DFT results

PBEsol+SOC predicts that F4 Fe1 (Cmmm) (uniaxial strain ∥ [100]: -0.75%) (remark: not the ground state) has a largest single-site spin moment (m_max) of 3.162 μ_B and a largest orbital moment magnitude on any atom of 0.005 μ_B.
rigid-ion Morse (force field) predicts that Ca2 Mg1 O3 (P-3m1) has a lowest zone-center optical phonon frequency (negative if imaginary) of 158.7 cm⁻¹.